DFT results

clean Si(001)-(2×1) surface, band of the twist of GeH2 bonded to Ge and Si (one mode per cell) at the reacting site after the step Ge2H6(g) → Ge2H5* + H* (at neighbouring atoms of two dimers in one row (bare Si and bare Si)), in-plane cell area of 2.4 nm² by r2SCAN+rVV10 (remark: the product may have lower forms) → harmonic frequency 610 cm⁻¹, harmonic frequency of the deuterated isotopologue (D replacing H) 441 cm⁻¹